DFT results

According to DFT-r2SCAN, the (110) facet of enargite (Cu<sub>3</sub>AsS<sub>4</sub>) has a surface energy per unit area of 0.26 J m⁻².